formula & space group & case & functional & result & measured \\
\hline
B2 Co1 Fe3 & Fmm2 & +0.8% axial strain in the [010] direction & MACE-MPA-0 (machine-learned potential) & strain energy E$_s$ 0.647 meV/atom; uniaxial normal stress (compression negative) 2.901 GPa & - \\
Mg1 O5 Sn4 & R3m & constrained to the MgZn$_4$O$_5$ lattice & PBE & average nearest-neighbor distance ⟨d$_{NN}$⟩ 2.049 angstrom; average Sn-site bond length (4 nearest neighbors) 2.179 angstrom & - \\
O2 Sn1 Zn1 & I4mm & - & PBE+D3(BJ) & ΔH$_f$ -1.33 eV atom⁻¹ & - \\
WZ GaAs & - & - & PBEsol & ΔH$_f$ -0.30 eV atom⁻¹ & GaAs (zincblende, F-43m): formation enthalpy -0.384 eV/atom (298.15 K) \\